First-principles data

At the HSE06+D3(BJ) level, Hf3ZrSe8 (hafnium zirconium selenide) (space group R-3m) shows a theoretical energy gap of 0.69 eV.

According to vdW-DF2, a Ge atom occupying an As lattice site (site 1 of 4) in CdIn4As4Se (space group R3m) (1 of 16 replaced) (remark: doubtful: the moment doesn't fit the electron count, so bands are partly filled on this k-mesh) has a theoretical energy gap between occupied and unoccupied states of 0.000 eV.

According to v2-sregTM, Te substituting for Sb (next to 1 In and 5 Sn) in InSn2Sb3 (space group I4/mmm) (1 in 15) has an electronic density of states near the Fermi level (within about 0.4 eV) of 0.466 states/eV per atom.

At the SevenNet-l3i5 (machine-learned potential) level, a Mg atom occupying a Bi lattice site in Ba2Bi2O2Se3 (space group C2/m) (1 of 6 replaced) shows a ΔE_sub of -1.27 eV.

According to HSE06, a neutral Mg interstitial in MgCd2Zn2O5 (space group Cm) (30-atom cell) has a theoretical widest DOS gap near the Fermi level EF of 1.273 eV and a theoretical energy gap between occupied and unoccupied states of 1.273 eV.

According to HSE06, the neutral Sc vacancy in Sc-Fe-Ir compound Sc2Fe3Ir (space group R-3m) (24-atom host supercell) has an electronic density of states near the Fermi level (within about 0.4 eV) of 0.447 states/eV per atom, a spin polarization P close to the Fermi level of -38.76 %, a net μ_spin per cell of 29.67 μB and a maximum atom-resolved spin moment of 3.120 μB.

At the PBEsol level, a thin film exposing the (110) face of Ca-Y-Ir compound CaYIr (roughly 7 Å in thickness, outermost Ca sites occupied by Mg) shows a workfunction of 3.47 eV.

According to PBEsol, a (001)-oriented surface of Ba4PtP (barium platinum phosphide) (space group C2/c) (slab thickness = 12.7 Å) has a specific surface energy of 0.31 J m⁻².

According to HSE06, a (11-20)-oriented surface of YMnC2 (yttrium manganese carbide) (space group P63/mmc) (slab thickness = 5.0 Å) (remark: doubtful: it includes the strain energy of another functional's geometry) has a specific surface energy of 2.10 J m⁻².

At the PBEsol level, the (10-10) surface of KCrS2 (space group P-3m1) (12.4 Å film) shows a magnetization M of 0.75 Bohr magnetons per atom.

According to TPSS, VZrS2Se2 (space group P-3m1) has an electronic density of states near the Fermi level (within about 0.4 eV) of 0.422 states/eV per atom, a spin polarization P close to the Fermi level of 66.53 % and a maximum atom-resolved spin moment of 1.211 μB.

According to r2SCAN, Co substituting for Ge (site 1 of 2) in Ge (space group P43212) (1 in 48) has a cell parameter a of 5.934 angstrom, a unit-cell edge length c of 7.090 angstrom, an average nearest-neighbor distance at the 4-coordinate dopant site of 2.333 angstrom and a ΔV_atom/V_atom of -0.847 %.

At the MACE-MPA-0 (machine-learned potential) level, an Au atom occupying a Zn lattice site (8-fold site) in Ca-Zn-Sn compound Ca4Zn3Sn (space group R-3m) (1 of 12 replaced) shows a ΔE_sub of -1.07 eV.

According to PBEsol+SOC, RbNiInCl6 (rubidium nickel indium chloride) (space group P312) has a maximum atom-resolved spin moment of 1.452 μB and a maximum absolute local orbital moment of 0.144 μB.

At the PBEsol level, the Sc-Pt-Al compound Sc3Pt2Al (space group Immm) shows a θD from elastic constants of 270.7 K.

According to HSE06, a (11-20)-oriented surface of Sc-Pt-Ni compound Sc4PtNi3 (space group R-3m) (slab thickness = 6.7 Å) (remark: doubtful: it includes the strain energy of another functional's geometry) has a specific surface energy of 1.38 J m⁻².

At the optB88-vdW level, a (101)-oriented surface of Mg2Sc2Ir4B (magnesium scandium iridium boride) (space group I4/mmm) (slab thickness = 4.7 Å) shows an electronic density of states near the Fermi level (within about 0.2 eV) of 0.570 states/eV per atom.

According to r2SCAN+D3(BJ)+SOC, the (100) surface of Sc2Cu2In (space group P4/mbm) (7.1 Å film) has a workfunction of 3.55 eV.

According to r2SCAN, the (010) surface of TiWO5 (space group Cm) (9.4 Å film) has an ionization energy of 6.81 eV.

According to PBEsol, PbSiGe16C2 (space group Pm) has a D_calc of 5.504 g/cm3, an average distance from each atom to its closest neighbor of 2.310 angstrom, a cell parameter a of 6.951 angstrom, a lattice parameter b of 3.846 angstrom, a unit-cell edge length c of 16.21 angstrom and an interaxial angle β in the conventional cell of 98.21 degrees.

According to GW (G0W0@r2SCAN), SnSi7Ge8 (space group Amm2) has a theoretical widest DOS gap near the Fermi level EF of 0.858 eV and a theoretical energy gap between occupied and unoccupied states of 0.858 eV.

At the LDA level, a Sn atom occupying a P lattice site in Ga4NP2As (space group P-4m2) (1 of 8 replaced) shows a theoretical energy gap between occupied and unoccupied states of 0.000 eV.

At the PBEsol level, Ba2MgF6 (barium magnesium fluoride) (space group I4/mmm) shows a lowest Γ-point phonon frequency excluding acoustic modes (imaginary reported as negative) of 74.77 cm-1.

At the LDA level, InTaOBr4 (space group C2) shows a me* of 0.68 m_e.

According to PBEsol, YWB4 (space group Pbam) (remark: doubtful: the gap is so narrow that the bands may be crossed or inverted) has a theoretical min. direct gap of 0.308 eV.

At the HSE06 level, a (110)-oriented surface of Fe5AlSi4 (iron aluminum silicide) (space group P4/mmm) (slab thickness = 7.8 Å) shows a workfunction of 4.81 eV.

According to r2SCAN, a thin film exposing the (001) face of Ba-Ca-Sn compound BaCaSn (thickness ≈ 10 Å) has an ionization energy of 2.42 eV.

According to BEEF-vdW, the (100) surface of NaAcPb2S4 (space group I4/mmm) (11.8 Å film) has an E_vac − E_CBM of 2.81 eV.

At the HISS+SOC level, a thin film exposing the (0001) face of Ca (roughly 13 Å in thickness, outermost Ca sites occupied by Cd) shows a theoretical energy gap of 0.00 eV.

At the r2SCAN level, a (100)-oriented surface of NaLi2CrO4 (sodium lithium chromium oxide) (space group I-42m) (slab thickness = 12.5 Å) shows an E_vac − E_CBM of 4.60 eV.

At the r2SCAN+SOC level, a (10-10)-oriented surface of ScCuGe (scandium copper germanide) (space group P-62m) (slab thickness = 11.1 Å) (remark: doubtful: it includes the strain energy of another functional's geometry) shows a specific surface energy of 1.78 J m⁻².

According to r2SCAN, an In atom occupying a Ga lattice site (site 3 of 3) in Ga3AlP3As (space group Pmm2) (1 of 12 replaced) has a cell parameter a of 3.917 angstrom, a lattice parameter b of 3.915 angstrom, a unit-cell edge length c of 11.07 angstrom, an average nearest-neighbor distance at the 4-coordinate dopant site of 2.543 angstrom and a ΔV_atom/V_atom of 1.504 %.